At the DFT-LDA level, ML NbOCl2 (structure type: NbOI2) (at -1% biaxial strain, relaxed from a polar start) (remark: the same calculation in r2SCAN+rVV10 missed its lab check; it has no polar well) shows a polar displacement of the metals along the metal-oxygen chain axis of 0.000 Å.